{"compound": "rutile platinum dioxide", "space_group": "No. 136", "system": "r2SCAN structure", "method": "r²SCAN", "remark": "it has a gap, or nearly one, in some functional, so may be no metal; the lattice has imaginary phonons at 295 K in one or more functionals", "vF (Fermi-surface average) [×10⁵ m/s]": 2.60}
{"compound": "Ni4Y3B4C3", "space_group": "No. 139", "system": "r2SCAN structure", "method": "r²SCAN+SOC", "vF (Fermi-surface average) [×10⁵ m/s]": 4.19}
{"compound": "Re2Y", "space_group": "No. 194", "system": "r2SCAN structure", "method": "r²SCAN", "vF (Fermi-surface average) [×10⁵ m/s]": 4.46}
{"compound": "YIr3", "space_group": "R-3m", "system": "r2SCAN structure", "method": "r²SCAN+SOC", "vF (Fermi-surface average) [×10⁵ m/s]": 2.13}
{"compound": "Cu4Lu3Si4", "space_group": "No. 71", "system": "r2SCAN structure, axes a < b < c", "method": "HSE06", "vF (Fermi-surface average) [×10⁵ m/s]": 7.54}
{"compound": "CdPt5As", "space_group": "No. 123", "system": "r2SCAN structure", "method": "r²SCAN", "vF (Fermi-surface average) [×10⁵ m/s]": 6.24}
{"compound": "NiYB4", "space_group": "No. 139", "system": "r2SCAN structure", "method": "HSE06", "vF (Fermi-surface average) [×10⁵ m/s]": 4.38}
{"compound": "B2 RhMg", "system": "r2SCAN structure", "method": "r²SCAN+SOC", "vF (Fermi-surface average) [×10⁵ m/s]": 8.05}
{"compound": "MgLaSi2", "space_group": "No. 141", "system": "r2SCAN structure", "method": "LAK", "vF (Fermi-surface average) [×10⁵ m/s]": 6.79}
{"compound": "PdAsSe", "space_group": "No. 198", "system": "r2SCAN structure", "method": "LAK", "vF (Fermi-surface average) [×10⁵ m/s]": 4.19}
{"compound": "Sn2PdLa", "space_group": "No. 63", "system": "r2SCAN structure, axes a < c < b", "method": "HSE06", "vF (Fermi-surface average) [×10⁵ m/s]": 7.67}
{"compound": "PbAgY", "space_group": "No. 189", "system": "r2SCAN structure", "method": "LAK", "vF (Fermi-surface average) [×10⁵ m/s]": 3.80}
{"compound": "Al2Ta3C", "space_group": "No. 213", "system": "r2SCAN structure", "method": "PBEsol", "vF (Fermi-surface average) [×10⁵ m/s]": 3.11}
{"compound": "SrMgPt", "space_group": "Pnma", "system": "r2SCAN structure, axes b < a < c", "method": "HSE06", "vF (Fermi-surface average) [×10⁵ m/s]": 7.57}
{"compound": "Ni6Si2B", "space_group": "No. 189", "system": "r2SCAN structure", "method": "HSE06", "vF (Fermi-surface average) [×10⁵ m/s]": 6.10}
{"compound": "famatinite-type Cu3AsSe4", "system": "r2SCAN structure", "method": "LAK", "vF (Fermi-surface average) [×10⁵ m/s]": 3.36}